First-principles data

Q: What does r²SCAN+U give for CaV(BO3)2 (space group P-1)?
A: The nearest neighbours (B–O) is 1.36 Å, the nearest neighbours (V–O) is 1.89 Å and the nearest neighbours (Ca–O) is 2.37 Å.

Task: estimate the r²SCAN result for intermetallic WRh3Zn2 (space group P4/mmm).
Answer: interband ε2 (3 eV) 16 and interband ε2 (5 eV) 9.0

Q: What does r²SCAN give for intermetallic Sc3Fe2Ga6 (space group Pnma)?
A: The theoretical band gap is 0.00 eV.

Q: What does r²SCAN give for Sc2Ti4Ga3N3 (space group C2/c)?
A: The resistivity times mean free path along worst axis is 58.5 ×10⁻¹⁶ Ω m².

Q: What does r²SCAN give for intermetallic LaSc4Zn5 (space group P4/mmm)?
A: The theoretical band gap is 0.00 eV.

Q: What does r²SCAN+U shifted to the HSE06 gap give for LiFeCr4O8 (space group F-43m)?
A: The onset of direct absorption at 10 per μm is 3.21 eV, the direct absorption at 589 nm is 0.00 per μm and the efficiency of an ideal solar cell 0.5 μm thick by direct absorption is 5.4 %.

Q: What does r²SCAN give for ordered Rb1.5Li0.5ZnF4 (space group P-3m1)?
A: The electrons per atom (filled shells, Rb 4p) is 6.0, the band centre from the valence band top (filled shells, Rb 4p) is -7.26 eV, the electrons per atom (filled shells, Zn 3d) is 9.9, the band centre from the valence band top (filled shells, Zn 3d) is -2.74 eV, the electrons per atom (filled shells, F 2p) is 5.8 and the band centre from the valence band top (filled shells, F 2p) is -1.47 eV.

Q: What does r²SCAN give for intermetallic Sc2HfPt3 (space group Immm)?
A: The elastic constant (C11) is 195 GPa, the elastic constant (C12) is 134 GPa, the elastic constant (C13) is 111 GPa, the elastic constant (C22) is 219 GPa, the elastic constant (C23) is 132 GPa and the elastic constant (C33) is 224 GPa.